Calculated properties

According to r2SCAN+rVV10, Re_Cd in zinc-blende cadmium telluride (remark: this charge state isn't settled) has a Bader charge of the Re atom (defect charge +2) of 0.47 e. According to r2SCAN+rVV10, Re on Bi's site in BiSbTe3 in P2/m (an ordered alloy) has a Bader charge of the Re atom (defect charge +1) of 0.55 e, a Bader charge of the Re atom (defect charge 0) of 0.44 e and a Bader charge of the Re atom (defect charge -1) of 0.34 e.